Computed values

DFT (PBE) gives Hf2N8PbSi3 [Pm] (remark: doubtful: the cell and its end members may not have kept one structure) an enthalpy of mixing ΔH_mix from the P-6 end members Pb3Si3N8 and Hf3Si3N8 of 5.646 meV per atom.